| formula | space group | method | average volume per atom [A^3/atom] |
|---|---|---|---|
| trigonal Zn2SSe | #156 | r2SCAN meta-GGA | 21.0 |